DFT results

cubic potassium hexaboride [Pm3̄m]
functional: r2SCAN
computed bandgap energy: 0.00 eV

orthorhombic LaInO3 [Pnma], on the r2SCAN structure
functional: HISS
computed bandgap energy: 5.19 eV

tetragonal Ge₂Na₂Se₆Zn [I4/mcm]
functional: r²SCAN0
computed minimum direct band gap: 3.51 eV

orthorhombic calcium zirconium oxide [Pnma]
functional: r2SCAN
modulus of elasticity in shear (isotropic): 93.7 GPa
elastic modulus C12: 91.0 GPa
elastic modulus C33: 268 GPa
elastic modulus C44: 84.8 GPa